DFT results

| crystal | symmetry | system | theory | remark | result |
|---|---|---|---|---|---|
| α-tin monoxide | P4/nmm | H–N defect pair (H$_{\mathrm{i}}$–N$_{\mathrm{O}}$), defect charge 0, near-Cs geometry, strictly C1 | HSE06 at r2SCAN's lattice | - | N–H bond length at the defect 1.022 Å |
| amorphous SiO$_2$ with 4.1 OH groups/nm² | - | N atom (in a molecule with no bond to the surface; bonded to 2 H and C; accepting an H bond from O, donating 2 H bonds to O) of intact adsorbed tBuNH2, at a coverage of 0.69/nm² | r2SCAN+rVV10 | one small patch, and a learned potential made the glass; the surface is metastable, as it has a lower form; at best metastable, as a reacted form is lower | bond length d(N-H) 1.02 Å; bond length d(N-C) 1.49 Å; length of the hydrogen bond accepted from oxygen, measured between H and the acceptor 1.45 Å; minimum hydrogen–acceptor distance in hydrogen bonds donated to oxygen 2.05 Å; height relative to the topmost heavy atom of the surface before adsorption -0.6 Å |
| β-Si$_3$N$_4$(0001) surface with 6.0 NH$_2$ and 6.0 NH groups per nm² | - | N atom (in H5N2Si; bonded to H, N and Si; accepting an H bond from N) of the adsorbed product of the step N-SiH2Cl* + N2H4 → N-SiH2(NHNH2)* + HCl (earlier: SiH2Cl2 binds at N-H and loses Cl as HCl), at a coverage of 0.67/nm² | r2SCAN+rVV10 | the product may have lower forms | bond length d(N-H) 1.01 Å; bond length d(N-N) 1.44 Å; bond length d(N-Si) 1.73 Å; length of the hydrogen bond accepted from nitrogen, measured between H and the acceptor 2.26 Å; height relative to the topmost heavy atom of the surface before adsorption 2.2 Å |
| Ge(100)-(2×1):H,OH with one of each on every dimer and all OH along the same edge of the row | - | N atom (in C8H25HfN4; bonded to H, 2 C and Hf) of reacted Hf(NMe2)4 (turned into C8H26HfN4O (with H2O from the slab, on Ge and O)), at a coverage of 0.78/nm² | r2SCAN+rVV10 | other products may be lower | bond length d(N-H) 1.02 Å; bond length d(N-C) 1.47 Å; bond length d(N-Hf) 2.39 Å; height relative to the topmost heavy atom of the surface before adsorption 2.0 Å |